Calculated properties

* Y2BiSbO7 (Imma, orthorhombic): LDA calculated E_gap 2.51 eV